First-principles data

We ran DFT-r2SCAN on the (100) ZrNb surface (Pm-3m) and found that its specific surface energy is 1.78 J m⁻².
When KLiBi<sub>2</sub>O<sub>6</sub> (R3) is calculated with DFT-r2SCAN, the formation enthalpy is -1.29 eV atom⁻¹.
When the (0001) CsLa<sub>2</sub>H<sub>2</sub>S<sub>2</sub> surface (R-3m) is calculated with DFT-r2SCAN, the specific surface energy is 0.39 J m⁻².
When LiSrVS<sub>4</sub> (I-4) is calculated with r²SCAN+rVV10, the volume per atom is 23.1 Å^3/atom.
When Ba incorporated on the K sublattice (Ba<sub>K</sub>) in K2NiF4-type potassium tetrafluorozincate is calculated with r²SCAN, against HSE06's band edges, the depth of the impurity donor level below the bottom of the conduction band is 0.78 eV and the energy separation between the deepest defect level and the nearest band edge is 0.78 eV.
When WS<sub>2</sub> doped to 10^18.7 cm⁻³ with niobium and grown at 900 °C with the anion chemical potential a fraction 0.65 of the way from the anion-poor to the anion-rich limit is calculated with VASP (PBEsol) (remark: an upper limit), the base-10 logarithm of the compensating charge per cubic centimeter is 12.
When lithium peroxide (Fm-3m) (non-spin-polarized) is calculated with DFT-PBE, the crystallographic density D<sub>x</sub> is 2.27 g cm⁻³, the E<sub>coh</sub> is 3.28 eV atom⁻¹ and the D(E<sub>F</sub>) is 1.36 per eV per atom. In experiments on LiO (hexagonal, P63/mmc), the density is 2.31 g/cm³ (298 K).
We ran r²SCAN+rVV10, for the best-conducting or the mean polarisation on La<sub>5</sub>Ni<sub>2</sub>Ir<sub>3</sub> (Immm) (wavelength: 2000, thickness: 10) and found that its energy of the lowest-lying plasmon mode for the most conducting or the mean polarization is 11.25 eV.
When the (001) thallium(I) fluoride surface (P4/nmm) is calculated with r²SCAN+rVV10, the IP is 5.89 eV.
We ran DFT-r2SCAN on BaScF<sub>5</sub> (C2/c) and found that its volume per atom is 13.6 Å^3/atom.
When AuCu3-type ThSn<sub>3</sub> is calculated with DFT-PBE, the crystallographic density D<sub>x</sub> is 9.05 g cm⁻³, the signed distance to the hull of all other phases (positive above) is -21 meV/atom, the E<sub>coh</sub> is 4.39 eV atom⁻¹ and the D(E<sub>F</sub>) is 0.76 per eV per atom. In experiments on it, the density is 9.3 g/cm³ (L12, 298 K, X-ray powder diffraction).
When potassium magnesium chloride (Pnma) is calculated with DD-r²SCANH, the computed E<sub>g</sub> is 8.65 eV.
We ran VASP (PBEsol) on a sample of GaAs grown at 800 °C (anion share 0) with 10^17 Mg and 10^15 O dopant atoms per cubic centimeter (remark: an upper limit) and found that its log10 dopant solubility [cm^-3] is 10.00.
When samarium fluoride (Pnma) is calculated with DFT-r2SCAN (remark: 4f moments left out), the net spin moment is 0.00 μB per atom.
When Ba2ScIn3O8 (P21/c) is calculated with r²SCAN+rVV10, the formation enthalpy is -2.58 eV atom⁻¹.
When MgBe<sub>2</sub>N<sub>2</sub> (P-3m1) is calculated with DFT-r2SCAN, the net spin moment is 0.00 μB per atom.
We ran DFT-r2SCAN on PuCo<sub>3</sub> (C2/m) and found that its net spin moment is 0.30 μB per atom.
When B-doped Si (10^19.4 cm⁻³) grown at 1200 °C is calculated with HSE with exchange set by host (25% Si, 33% Ge), the log10 of the hole concentration in cm⁻³ is 19.40, the log10 dopant solubility [cm^-3] is 19.68 and the supersaturation of the dopant is -0.131 eV.
We ran r²SCAN+rVV10 on Sn<sub>3</sub>Te<sub>4</sub> (R-3m) and found that its E<sub>exf</sub> per unit area is 20.4 meV/Å^2 and its exfoliation energy E<sub>exf</sub> (dispersion term omitted) is 6.0 meV/Å^2.
When Rb<sub>3</sub>LaF<sub>6</sub> (P2<sub>1</sub>/c) is calculated with DFT-r2SCAN, the volume per atom is 22.3 Å^3/atom.
We ran DFT-r2SCAN on TmMg<sub>2</sub> (P4/nmm) and found that its volume per atom is 25.1 Å^3/atom.
We ran DFT-PBE on Li<sub>3</sub>Ca<sub>3</sub>Cu<sub>2</sub>P<sub>2</sub> (R3m) and found that its volume per atom is 19.7 Å^3/atom.
When CdI (C2/m) is calculated with r²SCAN+rVV10, the volume per atom is 35.0 Å^3/atom.
We ran B3LYP-D3(BJ) saddle energies with OrbMol vibrations in transition-state theory and a hole-coating simulation on the alkoxysilane Me(MeO)SiH2 at 200 °C and found that its common logarithm of the pressure–time product needed to coat the hole, in Pa·s is 10.8 and its log10 of the fractional coverage of the slower surface is -3.61.